Computed values

crystal  space group  case  theory  remark  result
monoclinic Ga2O3  -  V_{Ga}-Ca_{Ga}, occupying the Ga(4 O, mean 1.84 Å) and Ga(6 O, mean 2.00 Å) sites, net magnetization 2 μB in charge state +2 and 1 μB in charge state +1, metastable configuration in charge states +2 and +1  HSE06 hybrid DFT  one charge is never the lowest (negative U); the same atoms are lower as another defect; may be a broken-symmetry spin state  transition level above valence band (+2/+1) 0.21 eV; transition level below conduction band (+2/+1) 4.00 eV
monoclinic HfO2  P2_1/c  V_{O}-Ba_{Hf}, oxygen site having 3 hafnium neighbours, mean distance 2.08 Å, excess of spin-up over spin-down worth 1 μB at charge -1 and 0 μB at charge -2  HSE06 hybrid DFT  -  transition level above valence band (-1/-2) 5.17 eV; transition level below conduction band (-1/-2) 0.55 eV
HfZrO4  Pc  Mg on Hf's site next to a vacancy of O, on the O site with 2 Hf + 1 Zr neighbours at a mean 2.11 Å, net spin 0 μB at charge +2 and 1 μB at charge +1  DD-r2SCAN  one charge is never the lowest (negative U)  transition level above valence band (+2/+1) 1.40 eV; transition level below conduction band (+2/+1) 4.94 eV
fluorite CaF2  -  V_{F}, net magnetization 0 μB (q = +1), 1 μB (q = 0)  HISS  this method missed its lab check  transition level above valence band (+1/0) 8.58 eV; transition level below conduction band (+1/0) 2.02 eV
rhombohedral YOF  R-3m  Pt_{Y}  G₀W₀@r2SCAN + r2SCAN relaxation energies  spin-orbit coupling matters here, and is left out; less sure for a partly filled d or f shell; the host's gap may be too narrow; not converged with the cell's size; not checked against measurements  transition level above valence band (0/-1) 2.33 eV; transition level above valence band (-1/-3) 4.99 eV
wurtzite ZnO  P6_3mc  V_{O}-Ga_{Zn}, total spin moment of 0 μB in the +3 charge state and 1 μB in the +2 charge state, with a metastable structure in the +2 charge state  DD-r2SCAN  one charge is never the lowest (negative U); the pair isn't bound at some charges  transition level above valence band (+3/+2) 2.28 eV; transition level below conduction band (+3/+2) 1.06 eV
YAl3N4  Cm  Pd_{Y}, chemically ordered alloy  HSE06 hybrid DFT  less sure for a partly filled d or f shell; the host's gap may be too narrow  transition level above valence band (-1/-2) 2.85 eV; transition level below conduction band (-1/-2) 0.88 eV
Al8SbAs7  F-43m  Zn_{Al}, site 16e of an ordered alloy, neighbours 3×As and 1×Sb, ⟨d⟩ = 2.49 Å  HSE06 hybrid DFT  may be too deep; not checked against measurements  transition level above valence band (0/-1) 0.41 eV; transition level below conduction band (0/-1) 1.26 eV